{"formula": "CdGeI4", "sg": "Pm", "case": "ultrathin sheet, 1L", "xc": "PBE+D3(BJ)", "⟨dNN⟩ [Å]": 3.004, "vertical height h between the lowest and highest atoms [Å]": 3.525, "length of lattice vector a [Å]": 4.233, "length of lattice vector b [Å]": 7.304}
{"formula": "NiPt", "sg": "R-3m", "case": "(11-20) surface, 9.3 Å thick", "xc": "DFT (LDA)", "⟨dNN⟩ [Å]": 2.506, "separation of the film's two opposite outermost atomic planes [Å]": 7.863, "minimum nearest-neighbour distance [Å]": 2.428}
{"formula": "CoNiGeSi", "case": "(001)-oriented film, about 9 Å thick, orientation given in the ordered crystal's axes, with platinum in place of the outermost cobalt", "xc": "DFT-PBEsol", "⟨dNN⟩ [Å]": 2.355, "vertical height h between the lowest and highest atoms [Å]": 8.376, "distance from a substituent to the closest unsubstituted atom of the slab [Å]": 2.337}
{"formula": "L12 Fe3Pt", "sg": "Pm-3m", "case": "(111) surface, 6.4 Å film", "xc": "DFT-PBEsol", "⟨dNN⟩ [Å]": 2.570, "separation of the film's two opposite outermost atomic planes [Å]": 4.291, "minimum nearest-neighbour distance [Å]": 2.552}
{"formula": "AlSc4N5", "sg": "I4/m", "case": "(100) surface, 3.5 Å thick", "xc": "DFT-PBEsol", "⟨dNN⟩ [Å]": 2.040, "separation of the film's two opposite outermost atomic planes [Å]": 3.083, "minimum nearest-neighbour distance [Å]": 1.950}
{"formula": "In2CTe", "sg": "R3m", "case": "(11-20) surface, 3.9 Å thick", "xc": "DFT-PBEsol", "⟨dNN⟩ [Å]": 2.285, "separation of the film's two opposite outermost atomic planes [Å]": 2.658, "minimum nearest-neighbour distance [Å]": 2.103}
{"formula": "tetragonal bismuthyl iodide", "sg": "P4/nmm", "case": "ultrathin sheet, 1L", "xc": "rev-vdW-DF2", "⟨dNN⟩ [Å]": 2.698, "vertical height h between the lowest and highest atoms [Å]": 6.189, "length of lattice vector a [Å]": 4.005}
{"formula": "NaNbSe2", "sg": "P6_3/mmc", "case": "(11-20) surface, 3.5 Å thick", "xc": "DFT-PBEsol", "⟨dNN⟩ [Å]": 2.649, "separation of the film's two opposite outermost atomic planes [Å]": 2.147, "minimum nearest-neighbour distance [Å]": 2.560}
{"formula": "RuNiAl2", "sg": "P4/mmm", "case": "(110) surface, 8.4 Å thick", "xc": "DFT-PBEsol", "⟨dNN⟩ [Å]": 2.479, "separation of the film's two opposite outermost atomic planes [Å]": 6.320, "minimum nearest-neighbour distance [Å]": 2.414}
{"formula": "Co3Cu", "sg": "I4/mmm", "case": "(100) surface, 3.5 Å thick", "xc": "DFT-PBEsol", "⟨dNN⟩ [Å]": 2.345, "separation of the film's two opposite outermost atomic planes [Å]": 2.277, "minimum nearest-neighbour distance [Å]": 2.320}
{"formula": "VSeTe", "sg": "P-3m1", "case": "ultrathin sheet, 1L", "xc": "rev-vdW-DF2", "⟨dNN⟩ [Å]": 2.564, "vertical height h between the lowest and highest atoms [Å]": 3.336, "length of lattice vector a [Å]": 3.449}
{"formula": "CuV2O6 (copper(II) metavanadate)", "sg": "P-1", "case": "(100) surface, 10.4 Å thick", "xc": "DFT-PBEsol", "⟨dNN⟩ [Å]": 1.714, "separation of the film's two opposite outermost atomic planes [Å]": 9.061, "minimum nearest-neighbour distance [Å]": 1.655}
{"formula": "rutile vanadium(IV) oxide", "case": "(100) surface, 4.6 Å thick", "xc": "DFT-PBE", "⟨dNN⟩ [Å]": 1.800, "separation of the film's two opposite outermost atomic planes [Å]": 4.184, "minimum nearest-neighbour distance [Å]": 1.796}
{"formula": "MgV2O6 (magnesium metavanadate)", "sg": "C2/m", "case": "(010) surface, 3.5 Å thick", "xc": "DFT-r2SCAN", "⟨dNN⟩ [Å]": 1.723, "separation of the film's two opposite outermost atomic planes [Å]": 2.698, "minimum nearest-neighbour distance [Å]": 1.659}
{"formula": "face-centered cubic iridium", "case": "(110) surface, 5.5 Å thick", "xc": "DFT-PBE", "⟨dNN⟩ [Å]": 2.569, "separation of the film's two opposite outermost atomic planes [Å]": 3.749, "minimum nearest-neighbour distance [Å]": 2.569}
{"formula": "HfNbW2C3", "sg": "R3m", "case": "(11-20) surface, 4.7 Å thick", "xc": "DFT-PBE", "⟨dNN⟩ [Å]": 2.081, "separation of the film's two opposite outermost atomic planes [Å]": 3.205, "minimum nearest-neighbour distance [Å]": 1.999}
{"formula": "D022 tantalum trialuminide", "case": "(100) surface, 5.8 Å thick", "xc": "DFT-PBE", "⟨dNN⟩ [Å]": 2.723, "separation of the film's two opposite outermost atomic planes [Å]": 3.910, "minimum nearest-neighbour distance [Å]": 2.685}
{"formula": "Fe2Ni", "sg": "C2/m", "case": "(100) surface, 18.4 Å thick", "xc": "DFT-PBEsol", "⟨dNN⟩ [Å]": 2.438, "separation of the film's two opposite outermost atomic planes [Å]": 16.46, "minimum nearest-neighbour distance [Å]": 2.407}
{"formula": "2H-tungsten telluride", "case": "ultrathin sheet, 3 ML", "xc": "rev-vdW-DF2", "⟨dNN⟩ [Å]": 2.742, "vertical height h between the lowest and highest atoms [Å]": 17.80, "mean interlayer distance [Å]": 7.075}
{"formula": "MnFePdNi", "sg": "P4mm", "case": "(110) surface, 3.8 Å thick", "xc": "DFT-PBEsol", "⟨dNN⟩ [Å]": 2.419, "separation of the film's two opposite outermost atomic planes [Å]": 2.071, "minimum nearest-neighbour distance [Å]": 2.312}
{"formula": "rocksalt muriate of potash", "sg": "Fm-3m", "case": "(001) surface, 15.6 Å thick", "xc": "DFT-PBEsol", "⟨dNN⟩ [Å]": 3.101, "separation of the film's two opposite outermost atomic planes [Å]": 12.51}
{"formula": "rocksalt aluminium arsenide", "sg": "Fm-3m", "case": "(001) surface, 10.6 Å thick", "xc": "DFT-PBE", "⟨dNN⟩ [Å]": 2.564, "separation of the film's two opposite outermost atomic planes [Å]": 8.275, "minimum nearest-neighbour distance [Å]": 2.540}
{"formula": "InCl", "sg": "Cmcm", "case": "(100) surface, 8.6 Å film", "xc": "DFT-r2SCAN", "⟨dNN⟩ [Å]": 2.815, "separation of the film's two opposite outermost atomic planes [Å]": 6.285, "minimum nearest-neighbour distance [Å]": 2.697}
{"formula": "collapsed tetragonal calcium iron arsenide", "case": "(101) surface, 3.7 Å thick", "xc": "DFT-PBEsol", "remark": "doubtful", "⟨dNN⟩ [Å]": 2.372, "separation of the film's two opposite outermost atomic planes [Å]": 3.398, "minimum nearest-neighbour distance [Å]": 2.249}